| crystal | case | theory | remark | result |
|---|---|---|---|---|
| OSiO(ads) → SiO(ads) + O(ads) on Al-terminated Al3Ti(110) | - | harmonic transition-state theory on rev-vdW-DF2 | this method missed its lab check on barriers | log10(k_rev/s⁻¹) at 300 °C, per site at unit coverages 9.0 |
| C2H6 on Ru/Si-terminated RuSi(110) (CsCl prototype) | - | r²SCAN+rVV10//rev-vdW-DF2 | the same calculation in rev-vdW-DF2 missed its lab check on binding energies | adsorption Gibbs free energy ΔG_ads(T, p) at T = 200 °C and p = 10 Pa, harmonic approximation 0.67 eV; adsorption Gibbs free energy ΔG_ads(T, p) at T = 300 °C and p = 10 Pa, harmonic approximation 0.86 eV; adsorption Gibbs free energy ΔG_ads(T, p) at T = 400 °C and p = 10 Pa, harmonic approximation 1.05 eV |
| Ag on Pd's site beside a vacancy of Se in free-standing monolayer PdSe2 (pentagonal) | - | rev-vdW-DF2 | not checked against measurements | binding energy (isolated defects minus complex) for neutral pair from neutral constituents 0.63 eV |
| a-HfO2 with an OH site density of 6.7 sites/nm² | reaction O-H* + HfI4 → O-HfI3* + HI at a full inhibitor layer of trimethoxy(propyl)silane (bound by Si(nPr)(OMe)3 + H* → SiC5H13O2* + CH4O; 2.5 per nm²), less one molecule per cell,, in-plane cell area 1.19 nm², pressure of the gas 10 Pa | transition-state theory on ωB97M-V//r²SCAN+rVV10 | not checked against measurements; from a constrained structure, not a true saddle; one patch of a glass that a learned potential made; the constraint may raise the top; the true top may be higher; with estimated vibrations | log10(net TOF / s⁻¹) at 150 °C, without competing reactions -3.5; log10(net TOF / s⁻¹) at 250 °C, without competing reactions -0.4; log10(net TOF / s⁻¹) at 350 °C, without competing reactions 0.8 |
| gas-phase reaction Ga(mmp) → Ga + mmp | mmp: 1-methoxy-2-methyl-2-propoxo | a collision-limit estimate on ωB97M-V//PBE0-D3(BJ) | not checked against measurements | log₁₀ of the upper-bound high-pressure-limit rate coefficient in s⁻¹ at 200 °C -29.6; log₁₀ of the upper-bound high-pressure-limit rate coefficient in s⁻¹ at 300 °C -21.5; log₁₀ of the upper-bound high-pressure-limit rate coefficient in s⁻¹ at 400 °C -15.7 |
| reaction Ta((CH3)3CN)(N(CH3)2)3(NH3)* → Ta((CH3)3CN)(N(CH3)2)3* + NH3* on N-terminated ε-TaN(10-11) | - | rev-vdW-DF2 | this method puts whole depositions too far uphill | reaction energy with each species adsorbed separately -1.63 eV |
| amorphous MoO3, OH coverage 4.1 nm⁻² (native MoOx model) | reaction Ru(tmm)(CO)3 → Ru(tmm)(CO)2* + CO (Ru(tmm)(CO)3 = tricarbonyl(trimethylenemethane)ruthenium) at a full inhibitor layer of (dimethylamino)trimethylsilane (bound by SiMe3(NMe2) + H* → SiC3H9* + C2H7N; 2.7 per nm²), less one molecule per cell,, simulation cell cross-section 1.46 nm² | r²SCAN+rVV10 | not checked against measurements; one patch of a glass that a learned potential made | adsorbed-product state energy with respect to the isolated reactants 0.47 eV; overall reaction energy, separated reactants to separated products 0.63 eV |
| t-HfO2:Co (P42/nmc) with 6.25% Co on the cation sublattice and 3.12% charge-compensating V_O on the O sublattice | zero stress, one Hf30Co2O62 special quasirandom structure (SQS) | HSE06 on r²SCAN+rVV10 geometries | the same calculation in r2SCAN+rVV10 missed its lab check; the tetragonal cell is distorted, and is tetragonal only on average | relative energy (polar Pca2_1 phase = 0) 13.2 meV per formula unit |
| amorphous In-Ga-O with In:Ga = 1:1 | O atom (bonded to 2 In and 1 Ga at 1.86 to 2.22 Å), defect-free, melt-quenched sample 4 | r²SCAN with semicore states | such values missed their lab check; a learned potential made the glass | ¹⁷O quadrupole coupling constant (C_Q) 2.90 MHz |
| amorphous 3:1:1 indium-gallium-zinc oxide | O atom (bonded to 3 In at 2.05 to 2.11 Å), defect-free, melt-quenched sample 1 | HSE06 on r²SCAN geometries | such values missed their lab check; a learned potential made the glass | ¹⁷O quadrupole coupling constant (C_Q) 6.39 MHz |
| coincidence interface of Ir(111) with two sheets of graphene | supercell with 13:16 surface unit cells, rotation angle 13.9°, in-plane strains in graphene of -0.5% and -0.5% | r2SCAN | not checked against measurements; an idealized interface | Wcl inside Ir (interfacial Ir layer stays attached) 5.18 J/m2 |
| Sb replacing Si at the commensurate interface of B20 CoSi(001) with O-terminated α-quartz SiO2(0001) | one solute atom per 1.54 nm², with SiO2 strained 2.9% and 1.8% to fit a 8:7 surface-cell match at 0° rotation | RPBE | not checked against measurements; an idealized interface, with no sites tried inside the SiO2; the partner has distorted; the host has moments that may be an artifact; the interface was relaxed in a higher electronic state | solute segregation energy to the energetically preferred site from a substitutional site in bulk CoSi (negative if bound) -1.78 eV |
| Cl* on Rh(111) with 7.0 pre-adsorbed Cl* per nm² | cell cross-section 1.01 nm^2 | rev-vdW-DF2 | - | d_min(Cl–Rh), adsorbate Cl to surface Rh 2.38 Å |
| (001) surface of SnF4 | reaction Sn* + 4 F* + 4 Al(CH3)3(g) → Sn vacancy + Sn(CH3)4(g) + 4 AlF(CH3)2(g) at a top Sn atom (originally bonded to 6 F), 1.65 nm^2 surface supercell | RPBE//r²SCAN+rVV10 | r2SCAN+rVV10 missed its lab check on which materials etch | overall reaction energy per atom removed -3.61 eV |
| the aqueous cleavage of the Ga-O bond of Ga(OH)2(H2O)-OIn(OH)2(H2O) (a cluster model of an oxide of In, Ga, Zn or Sn, such as IGZO or ITO) by HF | 3 further explicit waters, etchant at 1 mol/L, a path on which the metal first binds the new group | LC-ωPBE-D3(BJ)/SMD//B3LYP-D4 | this method missed its lab check; includes the metal's uptake of water; the metal may hold too few waters; forms with a further bridge, which can be much lower, were left out | free energy of the pre-reaction complex with respect to the isolated reactants at 25 °C -65.4 kJ/mol; Gibbs free energy of the first transition state (Ga-F bond formation) relative to the separated reactants at 25 °C -34.9 kJ/mol; ΔG of the intermediate vs. separated reactants (bond intact, new ligand other than H2O on the metal, 25 °C) -58.8 kJ/mol; Gibbs free energy of TS2 (Ga–O bond cleavage) relative to the separated reactants at 25 °C -33.5 kJ/mol; Gibbs energy ΔG of the post-reactive complex relative to the reactants at infinite separation (25 °C) -46.2 kJ/mol |
| EtCp adlayer on Co/Si-terminated CoSi(100) | cell cross-section 1.56 nm^2 | rev-vdW-DF2 | - | φ (coverage 0.6 nm⁻²) 4.41 eV; mean Bader partial charge summed over each adsorbate, at 0.6 adsorbates per square nanometer -0.59 e; φ (coverage 1.3 nm⁻²) 4.16 eV; mean Bader partial charge summed over each adsorbate, at 1.3 adsorbates per square nanometer -0.63 e; φ (coverage 1.9 nm⁻²) 4.06 eV; mean Bader partial charge summed over each adsorbate, at 1.9 adsorbates per square nanometer -0.65 e |